Calculated properties

With r2SCAN, we obtain for a Pd interstitial defect in α-gallium(III) oxide in R-3c a nearest-neighbor Pd-O distance (charge state +4) of 1.94 Å, a nearest-neighbor Pd-O distance (charge state +3) of 2.01 Å, a nearest-neighbor Pd-O distance (charge state +2) of 2.15 Å, a nearest-neighbor Pd-O distance (charge state +1) of 2.17 Å and a nearest-neighbor Pd-O distance (charge state 0) of 2.07 Å.